Calculated properties

We ran HSE on TlSnVO₄ [R3m] and found that its calculated band gap Eg is 3.40 eV.